DFT results

GaIn4Ag3La2 (P-4m2) was studied in r²SCAN, where its N_4p(EF) of Ga in states/(eV·Ga atom) equals 0.20.
Within r²SCAN, Zn2Au4Ba (I4/mmm) is found to have a N_5d(EF) of Ba in states/(eV·Ba atom) of 0.50, a N_5d(EF) of Au in states/(eV·Au atom) of 0.044 and a N_3d(EF) of Zn in states/(eV·Zn atom) of 0.004.
NbRh2Au (P4/mmm) was studied in r²SCAN, where its N_4d(EF) of Nb in states/(eV·Nb atom) equals 0.67, its N_4d(EF) of Rh in states/(eV·Rh atom) equals 0.16 and its N_5d(EF) of Au in states/(eV·Au atom) equals 0.072.
SnGa2Ba8 (C2/m) was studied in r²SCAN, where its N_5d(EF) of Ba in states/(eV·Ba atom) equals 0.40, its N_4s(EF) of Ga in states/(eV·Ga atom) equals 0.025, its N_4p(EF) of Ga in states/(eV·Ga atom) equals 0.34, its N_5s(EF) of Sn in states/(eV·Sn atom) equals 0.023 and its N_5p(EF) of Sn in states/(eV·Sn atom) equals 0.13.
Within r²SCAN, InPd2Te (P21/c) is found to have a N_4d(EF) of Pd in states/(eV·Pd atom) of 0.19, a N_5s(EF) of In in states/(eV·In atom) of 0.082, a N_5p(EF) of In in states/(eV·In atom) of 0.20, a N_5s(EF) of Te in states/(eV·Te atom) of 0.025 and a N_5p(EF) of Te in states/(eV·Te atom) of 0.37.
Ta3Te4S2 (P3m1) was studied in r²SCAN+rVV10, where its N_5d(EF) of Ta in states/(eV·Ta atom) equals 1.15, its N_5s(EF) of Te in states/(eV·Te atom) equals 0.008, its N_5p(EF) of Te in states/(eV·Te atom) equals 0.21 and its N_3p(EF) of S in states/(eV·S atom) equals 0.15.
Within r²SCAN, Hf2Rh4Pd2B (I4/mmm) is found to have a N_5d(EF) of Hf in states/(eV·Hf atom) of 0.10, a N_4d(EF) of Pd in states/(eV·Pd atom) of 0.50, a N_4d(EF) of Rh in states/(eV·Rh atom) of 0.79 and a N_2p(EF) of B in states/(eV·B atom) of 0.071.
Within r²SCAN, AlRh2La2 (Immm) is found to have a N_5d(EF) of La in states/(eV·La atom) of 0.66, a N_4f(EF) of La in states/(eV·La atom) of 0.086, a N_4d(EF) of Rh in states/(eV·Rh atom) of 0.39 and a N_3p(EF) of Al in states/(eV·Al atom) of 0.68.